Simulation summary

* (La, Al) co-substituted perovskite SrTiO3 (2 La on Sr sites and 2 Al on Ti sites per 8 formula units), one quasi-random cell, stress-free: r²SCAN+rVV10 (remark: not checked against measurements) E − 0.75 E(perovskite SrTiO3) − 0.25 E(perovskite LaAlO3) 40.6 meV per formula unit